Computed values

- initially bare cubic TaN(100), then modified (added O: 2.6 per nm²), recoil ejection of O from the surface, kick along the outward normal to the O atom, which has 1 O-Ta bond to the surface and is outermost, 0.77 nm² cell at 0 K: r2SCAN molecular dynamics (remark: not checked against measurements; r2SCAN probably overstates the slab's magnetism) estimated asymptotic outward kinetic energy of O for an initial recoil energy of 9.244 eV 0.31 eV, estimated asymptotic outward kinetic energy of O for an initial recoil energy of 12.38 eV 3.53 eV